Calculated properties

PBEsol predicts that TiTaNi4 in F-43m (remark: doubtful: it includes the strain energy of another functional's geometry) has a ΔHf of -0.30 eV/atom.
PBEsol gives La2YAlO6 in P4/mmm an average volume per atom of 13.2 Å3/atom.
LDA predicts that rhombohedral Hf8C5 in No. 166 has a DOS near EF (about ±0.4 eV) of 0.422 states/eV per atom.
PBE gives rhombohedral PbMgSeTe in No. 160 a me* of 0.23 m0.